Formula	Space group	Case	Method	Remark	Result
P42/nmc-phase ZrO₂ whose cation sites are 6.25% Y and whose O sites are 1.56% vacant, the vacancies compensating the dopant	-	film constrained in plane to the (111) net of the polar phase, biaxially strained by -3%, own lowest-energy orientation, alloy modeled by one Zr₃₀Y₂O₆₃ SQS	r2SCAN+rVV10	the tetragonal cell is distorted, and is tetragonal only on average	effective coordination number of yttrium 7.7; mean interatomic distance from Y to its bonded neighbors 2.307 Å; effective coordination number of zirconium 6.6; mean interatomic distance from Zr to its bonded neighbors 2.142 Å; effective coordination number of oxygen 3.4; mean interatomic distance from O to its bonded neighbors 2.150 Å
La substituting for Hf in a TiN(001)/monoclinic HfO₂(010)/TiN(001) stack	-	monoclinic HfO₂ region, 4.5 Å away from the last atomic plane of the electrode at interface 1, bonded to 6×O, 9.4×10¹³ cm⁻²	DFT-HSE06	one site in one model; the defect moves or rebonds away from this site; includes a wider rearrangement of the stack; a hybrid's energy for a metal is a doubtful reference; not checked against measurements	ΔEf at the electrode Fermi energy (reference states: dhcp-La, hcp-Hf) -1.48 eV
an O vacancy with added 2 H near the interface of amorphous Al2O3 on amorphous InGaZn4O7	-	6.4 Å into the amorphous InGaZn4O7 from interface 1	DFT-r2SCAN	one site in one model; a lower structure may be missing; the passivant doesn't stay bonded at the defect; includes a wider rearrangement of the stack; not checked against measurements	EB (bound if positive) relative to 2 separate interstitial H atoms at 6.9 Å in a-InGaZn₄O₇, for EF = E_VBM(a-InGaZn₄O₇) -0.56 eV; binding energy (positive if bound) relative to 2 separate atoms of interstitial H 6.9 Å into the amorphous InGaZn₄O₇, Fermi level at mid-gap of amorphous InGaZn₄O₇ -0.56 eV
α-quartz SiO₂	P3₂21, No. 154	interstitial Na atom adjacent to a substitutional C impurity at the Si site (Naᵢ–C_Si), charge +1, atom: C with 4 O at 1.36 to 1.43 Å, part of the defect	PBEsol ΔSCF on r2SCAN geometries	such values missed their lab check	C 1s binding energy minus that of carbon substituting for silicon in charge state 0 1.00 eV
Ir self-diffusion along the coincidence interface of Ir(111) with N-terminated WC-type TaN(0001)	-	coincidence-site match of 16:13 surface cells, θ = 13.9°, TaN strain 2.7%, 2.7%	DFT-r2SCAN	this method missed its lab check; an idealized interface	vacancy formation energy of Ir 0.71 eV; self-interstitial formation energy E_f^SIA of Ir 0.20 eV
one Fe atom on free-standing monolayer 1H-MoS2 with two S vacancies, one in each face and as close as they can be	-	-	r2SCAN+rVV10	this method missed its lab check	binding energy at the most stable site, relative to the free atom (positive = bound) 3.63 eV; relative energy of the permeation transition state (reference: isolated atom) -0.96 eV; energy relative to bulk Fe at its deepest site 1.25 eV; transition-state energy for passing through the sheet, relative to bulk Fe 3.93 eV; energy at the global minimum site vs. adatom on the pristine sheet -1.56 eV; energy relative to an adatom on the pristine sheet at the transition state for passing through 1.12 eV
CF₃ on Rh(111) with 4.0 preadsorbed N atoms per nm²	-	supercell area of 1.01 nm²	rev-vdW-DF2	-	Bader charge on the adsorbate (net) -0.29 e; work-function difference between the surface with and without the adsorbate 0.34 eV; upper end of the adsorbate's harmonic vibrational spectrum 988 1/cm
Ru(0001), with a quarter layer of O in hcp hollows (2×2)	-	surface Ru atom (bonded to 2 H and 9 Ru, and to Si of the adsorbate; 1.1 Å below the adsorbate-free surface's top heavy atom) beside reacted SiH3(NiPr2) (split into C6H14NSi (on O and Ru) and 3 × H (on Ru)), coverage 0.99 per nm²	r2SCAN on r2SCAN+rVV10 geometries	other products may be lower	ground-state q_Bader(Ru) -0.12 e; Q_Bader of Ru (final state, incl. core-hole charge) -0.41 e
amorphous In-Ga-Zn-O (In:Ga:Zn = 5:1:3)	-	O atom (bonded to 2 In and 1 Zn; 2.81 Å from the defect) at interstitial H (charge -1; as H on metal; nearest metals In at 2.0 Å, In at 2.0 Å, Zn at 2.4 Å, Zn at 2.8 Å and In at 3.6 Å)	HSE06 on r2SCAN geometries	such values missed their lab check; a learned potential made the glass; usually not the lowest form at this charge	¹⁷O QCC (C_Q) 6.07 MHz
a-InGaZnO₄ (cooling rate 270 K/ps)	-	O atom (bonded to 2 In and 2 Zn; 3.92 Å from the defect) at interstitial H (charge -1; as H on metal; nearest metals Ga at 1.7 Å, Ga at 1.8 Å, Ga at 2.5 Å, In at 2.8 Å and Ga at 3.2 Å)	DFT-r2SCAN	not checked against measurements; a learned potential made the glass; usually not the lowest form at this charge; includes a lasting rearrangement of the glass; without the cell's charged background, about 0.2 eV higher per unit of positive charge; with the core hole its sign may differ	O 1s binding energy shift without final-state effects, relative to the O average in the defect-free film -0.13 eV; initial-state O 1s core-level shift (CLS) from the same atom's binding energy in the pristine structure -0.14 eV
Gd-doped polar orthorhombic ZrO₂ (Pca2₁) with Gd on 6.25% of cation sites and charge-compensating vacancies on 1.56% of O sites	-	ε = -1% (biaxial), (001) film, Zr₃₀Gd₂O₆₃ SQS supercell, uniform P reversal, oxygen moving across the cation planes via a Pbcm structure	r2SCAN+rVV10	4f levels left out	transition-state cell volume normalised by the number of cation sites 33.37 Å³; theoretical band gap (at the transition state) 3.5 eV
unimolecular decomposition of CoF(OH)(g) to Co(OH)(g) and F(g)	-	-	ωB97M-V//ωB97X-D3(BJ)	not checked against measurements; spin-contaminated	BDE at 0 K 5.32 eV